Computed values

OH-terminated amorphous SiO2 (4.1 OH nm⁻²), band of the O-H stretch of hydrogen-bonded OH bonded to Si (the lower in wavenumber of 2 such; one mode per cell) at the reacting site before the step O-H* + SiMe3(OMe) → O-SiMe2(OMe)* + CH4, cell area 1.5 nm² / rev-vdW-DF2 (remark: such values missed their lab check in r2SCAN+rVV10; one small patch, and a learned potential made the glass) / harmonic wavenumber 3372 cm-1